Computed values

## BCa₂InPd₆ (C2/m, no. 12)
DFT (r2SCAN) results
interband ε2 (3 eV): 8.0
interband ε2 (5 eV): 3.8

## Ga₆InSn₂ (C2/m, no. 12)
DFT (r2SCAN) results
states at the Fermi level per eV per atom of its element (In 5s): 0.16
states at the Fermi level per eV per atom of its element (In 5p): 0.26
states at the Fermi level per eV per atom of its element (Ga 4s): 0.078
states at the Fermi level per eV per atom of its element (Ga 4p): 0.24
states at the Fermi level per eV per atom of its element (Sn 5s): 0.071
states at the Fermi level per eV per atom of its element (Sn 5p): 0.33